Simulation summary

Calculations on Cu2 F8 Ga1 Sr1 (P-1) with DFT-HSE06 yield a max. abs. magnetic moment per Cu atom (within atomic spheres) of 0.44 μ_B.
Calculations on Fe1 Ge1 O3 (C2/c) with DFT-HSE06 yield a max. abs. magnetic moment per Fe atom (within atomic spheres) of 3.49 μ_B.